Ga2SbSe4 in I4/m
functional: LAK
remark: doubtful: it includes the strain energy of another functional's geometry
E_form: -0.4 eV per atom

GaLaZn in C2/m
functional: MACE-MPA-0 (machine-learned potential)
E_form: -0.6 eV per atom

AlBaPdSi2 in I-4m2
functional: HSE06 hybrid DFT
remark: doubtful: it includes the strain energy of another functional's geometry
E_form: -0.6 eV per atom

AsCs2H4P in Imm2
functional: r2SCAN meta-GGA
E_form: -0.4 eV per atom

AuV in P4/mmm
functional: optB86b-vdW
E_form: 0.1 eV per atom

Cs4FH3 in I4/mmm
functional: HSE06 hybrid DFT
E_form: -0.8 eV per atom

Cu3GaTi2 in P4/mmm
functional: r2SCAN meta-GGA
E_form: -0.1 eV per atom

B2GaSb3 in P3m1
functional: DFT (PBEsol)
E_form: 0.4 eV per atom